First-principles data

Compound & Symmetry & Functional & Result \\
\hline
La$_{8}$Ru$_{2}$Zn & C2/m, #12 & r²SCAN & 3d orbital population per Zn atom (occupied states) 9.9; occupied Zn 3d band center relative to the Fermi level -7.46 eV \\
Mg$_{5}$SnO$_{4}$(BO$_{3}$)$_{2}$ & C2/m, #12 & r²SCAN & 2p orbital population per O atom (occupied states) 5.2; barycentre of the filled part of the O 2p band referenced to the valence band edge E$_{v}$ -2.14 eV \\
ZrTi$_{2}$Ni$_{2}$ & P4/mbm, #127 & r²SCAN & 4d orbital population per Zr atom (occupied states) 3.3; occupied Zr 4d band center relative to the Fermi level -1.72 eV; 3d orbital population per Ti atom (occupied states) 2.9; occupied Ti 3d band center relative to the Fermi level -1.82 eV; 3d orbital population per Ni atom (occupied states) 8.8; occupied Ni 3d band center relative to the Fermi level -2.41 eV \\
Li$_{3}$La$_{2}$AlSn$_{4}$ & P$\bar{4}$m2, #115 & r²SCAN & 5d orbital population per La atom (occupied states) 2.1; occupied La 5d band center relative to the Fermi level -2.08 eV; 4f orbital population per La atom (occupied states) 0.2; occupied La 4f band center relative to the Fermi level -1.30 eV; 3p orbital population per Al atom (occupied states) 2.1; occupied Al 3p band center relative to the Fermi level -3.56 eV \\